We ran LAK on monoclinic Al₃InN₆Sc₂ (space group C2/m) (remark: doubtful: it includes the strain energy of another functional's geometry) and found that its ΔH_f is -1.11 eV per atom.
When rock-salt titanium nitride (space group Fm3̄m) is calculated with r²SCAN+D3(BJ)-ATM, the density of states at the Fermi level is 0.406 states/eV per atom and the average v_F is 7.403 10⁵ m/s.